Simulation summary

| crystal | space group | case | theory | remark | E_form [eV/atom] | experiment |
|---|---|---|---|---|---|---|
| Mn3Fe3Sn2N2 | P-4m2 | - | PET-OMat-S (machine-learned potential) | - | -0.1 | - |
| B1 SiC | - | - | PBEsol | - | 0.4 | SiC (cubic, beta, F-43m): formation enthalpy = -0.338 eV/atom (298.15 K) |
| MnLiPO4 | R-3, #148 | - | PW91 | not the ground state | -2.1 | - |
| HfNbTi2O8 | Cm | - | SevenNet-l3i5 (machine-learned potential) | - | -3.0 | - |
| NbTaV2Si4 | Pmmm | - | PBEsol | - | -0.3 | - |
| NbVCB | R3m, #160 | - | BLYP | doubtful: it includes the strain energy of another functional's geometry | -0.5 | - |
| Al2In4B2Sb3As5 | Amm2, #38 | - | PBEsol | - | 0.0 | - |
| Sc5Lu3S | P-62m, #189 | - | r2SCAN+SOC | doubtful: it includes the strain energy of another functional's geometry | -0.4 | - |
| LiCaGa | P-6m2 | - | WC | - | -0.3 | - |
| TlMgCa6 | R-3m, #166 | - | r2SCAN | - | -0.1 | - |
| Cd3S2Se | P3m1 | - | PBE | doubtful: it includes the strain energy of another functional's geometry | -0.6 | - |
| ordered W0.5Mo0.5Se2 | P-6m2, #187 | - | optB88-vdW | - | -0.6 | - |
| ordered Mg0.5Zn0.5O | Cm, #8 | Cm order with 44% unlike pairs | PBE+D3(BJ) | doubtful: it includes the strain energy of another functional's geometry | -2.1 | - |
| Ta2O5 | Cmmm | - | PBEsol | - | -2.8 | Ta2O5 (phase not stated): formation enthalpy = -2050 kJ/mol, or -3.035 eV/atom (298 K) |
| NbTe2 | Pa-3, #205 | - | PET-OMAD-S (machine-learned potential) | doubtful: it includes the strain energy of another functional's geometry | -0.1 | - |
| Ni4NdB | P6/mmm, #191 | - | PBE | - | -0.4 | - |